Calculated properties

[PET-OMat-S (machine-learned potential)] Ni₂BiSbAsP [P2₁, No. 4]: volume = 18.3 Å³/atom
[PET-OMat-S (machine-learned potential)] MgMn₂F₆ [R3̄, No. 148]: volume = 16.0 Å³/atom